Simulation summary

Within PBEsol, LiTiPt2 [Fm-3m] is found to have a volume of 14.1 Å³ per atom.

MoSi2P4 [R3m] was studied in r2SCAN, where its volume equals 19.1 Å³ per atom.